Formula, Symmetry, Case, Theory, Substitution energy [eV]
Na2MoO4 (sodium molybdate), No. 141, "nitrogen-for-oxygen substitution, 1 in every 16 substituted", DFT (r2SCAN), 5.17